DFT results

Within DFT-r2SCAN, a (110) film of CdO (t ≈ 9 Å, outermost Cd atoms replaced with Ni) (remark: doubtful) is found to have an ionization potential of 5.41 eV.

Within DFT-PBE, an Al substitutional on Si in GePd2Si [Pmc21, orthorhombic] (site fraction 1/8) is found to have a lattice parameter a of 3.510 Å, a length of lattice vector b of 6.289 Å, a unit-cell edge length c of 5.746 Å, a mean dopant-site bond length (CN = 8) of 2.683 Å and a relative variation of the volume per atom of 0.182 %.

Within WC, the (1 1 0) facet of Fe2NiPt [Pmmm, orthorhombic] (slab thickness = 4.2 Å) (remark: doubtful: it includes the strain energy of another functional's geometry) is found to have a specific surface energy of 2.18 J m⁻².

Within PBE+D3(BJ), the (1 1 0) facet of tetragonal AgGaS2 (slab thickness = 10.0 Å) is found to have a conduction band minimum below the vacuum level of 4.01 eV.

Within DFT-PBEsol, Al2As3Ga2InP2 [Pm, monoclinic] is found to have a volume per atom of 22.7 A^3/atom.

The (11-20) facet of GeSn [P3m1, trigonal] (slab thickness 8.6 Å, H-passivated) was studied in DFT-PBE, where its ionization potential equals 4.45 eV.

As measured, Li2O (Fm-3m) has a formation enthalpy of -598.73 kJ/mol, or -2.0685 eV/atom (antifluorite, 298 K). alpha-Li2O was studied in DFT-PBEsol (remark: doubtful: it includes the strain energy of another functional's geometry), where its heat of formation equals -1.88 eV atom⁻¹.

When bulk Mo (Im-3m) is measured, the band gap is 0 eV (a metal, no gap). The (0 0 1) facet of Mo [Im-3m, cubic] (slab thickness = 7.8 Å) was studied in DFT-r2SCAN, where its calculated band gap equals 0.00 eV.

Within PBE+D3(BJ), a sheet of S4SnTi [C2/m, monoclinic] (1-layer) is found to have a conduction band minimum below the vacuum level of 6.28 eV.

A sheet of Br2GeN2Sn3 was studied in SevenNet-0 (machine-learned potential) (remark: doubtful: it relaxed to a cell whose proportions differ from the given one's by over 8%), where its heat of formation equals -0.15 eV atom⁻¹.

A neutral Al vacancy in In5Al2N7 [C2] (28-atom cell) was studied in DFT-PBEsol, where its mean outward relaxation of the nearest neighbours around the defect equals 0.311 Å and its maximum atomic displacement in the host lattice equals 0.391 Å.

GeSiW [I4mm, tetragonal] was studied in DFT-PBE, where its density of states N(E) averaged over approximately E_F ± 0.2 eV equals 0.177 states/eV per atom, its ⟨v_F⟩ equals 4.777 10⁵ m/s, its shear modulus (VRH average) equals 155.6 GPa, its Hill-averaged Young's modulus equals 369.1 GPa, its elastic tensor component C11 equals 359.2 GPa and its elastic tensor component C12 equals 125.2 GPa.